DFT results

formula & system & method & remark & nuclear quadrupole coupling constant C_Q of ¹⁷O [MHz] \\
\hline
amorphous InGaZnO4 of low density (5.53 g/cm³) & O atom (bonded to 1 In and 2 Ga; 3.45 Å from the defect) at an O vacancy holding one H (charge +1; as H on metal; the missing O was bonded to 2 In, 1 Ga and 1 Zn; nearest metals Ga at 1.8 Å, In at 2.2 Å, In at 2.6 Å, Zn at 3.6 Å and Zn at 3.7 Å) & LAK on r²SCAN geometries & such values missed their lab check; a learned potential made the glass; includes a lasting rearrangement of the glass & 4.15 \\